r2SCAN gives the Σ83 (735)[11-2] symmetric tilt grain boundary in fcc Cu a d_min(Cu-Cu) of 2.29 Å.